Simulation summary

3C-silicon carbide in F-43m, no. 216, Pt at the C position (PtC), +2 charge state, excluding phonon scattering by free carriers / HSE06 (partly with r²SCAN force constants) + T-matrix and Boltzmann transport (remark: the same calculation in r2SCAN missed its lab check on dopants that give free carriers; the defect's scattering is probably a little low; from a small supercell, whose images affect the defect strongly) / defect concentration for a 10% reduction in lattice thermal conductivity at 300 K 2.9e+18 cm⁻³ / defect concentration for a 50% reduction in lattice thermal conductivity at 300 K 3.9e+19 cm⁻³